Computed values

Task: estimate the r2SCAN+rVV10 result for I-covered W(110) at a coverage of 10.6 I atoms/nm², starting from the clean surface (surface unit cell of 0.85 nm²) (remark: a rebuilt layer, which a real surface needn't reach; from a provisional projection).
Answer: mean I-W ICOHP for added I bonded to 1 W -2.09 eV and mean I-W bond order (ICOBI) for added I bonded to 1 W 0.47